Simulation summary

[GW (G0W0@PBE)] Na2LiF3 [P-3m1, No. 164], +1% biaxial strain in the (0001) plane: calculated band gap E_g = 10.7 eV
[r²SCAN+rVV10] ordered W0.25Mo0.75S1.25Se0.75 [Pm, No. 6], +3% uniaxial strain along [010], other dimensions held: calculated band gap E_g = 0.8 eV
[AM05] MnFeNi2 [C2/m, No. 12], -1% uniaxial strain along [100] (remark: not the ground state): calculated band gap E_g = 0.0 eV
[GW (G0W0@PBE)] 2H-AuAlO2 [P63/mmc, No. 194]: calculated band gap E_g = 1.6 eV
[DFT-LDA] Ba2TiNbO6 [P4/mmm, No. 123], on the lattice of Pb2TiNbO6: calculated band gap E_g = 0.0 eV
[DFT-LDA] cubic cesium germanium bromide: calculated band gap E_g = 0.3 eV
[GGA-PBE] InAlO3 [R3c], +1.5% biaxial strain in the (0001) plane: calculated band gap E_g = 2.1 eV
[GGA-PBEsol] ordered In0.5Ga0.5As0.5Sb0.5 [R3m, No. 160], -2% uniaxial strain along [0001]: calculated band gap E_g = 0.0 eV
[TPSS] Fe4O3S3 [R32, No. 155], at 5 GPa (remark: not the ground state): calculated band gap E_g = 0.0 eV
[GGA-PBE] weberite-type Y3TaO7 [C2221, No. 20], +3.38% shear strain between [010] and [001]: calculated band gap E_g = 3.6 eV
[B3LYP] ordered Sn0.375Si0.625 [P-43m, No. 215], +2.4% uniaxial strain along [111]: calculated band gap E_g = 1.5 eV
[PBE+D3(BJ)] ordered Ge0.25Si0.75O2 [C2/m, No. 12]: calculated band gap E_g = 4.0 eV